DFT results

According to TASK on r2SCAN geometries, tetragonal SnO2 (P42/mnm) with 2.08% of the O atoms replaced by I (1.1×10²¹ cm⁻³) (periodic array of neutral dopants, at the undoped r2SCAN lattice, site symmetry m, no spin-orbit coupling) (remark: not checked against measurements; another form is close in energy, and other methods may prefer it) has a calculated average in-gap impurity band energy relative to the VBM of 0.29 eV, a calculated E_min − E_VBM for the impurity band in the gap of 0.14 eV, a calculated E_top − E_VBM for the impurity band in the gap of 0.44 eV, a degree of filling of the impurity band in the forbidden gap of 100 %, an I character of the in-gap impurity band of 26 % and a total projected weight of the in-gap impurity states on I's neighbors of 4 %.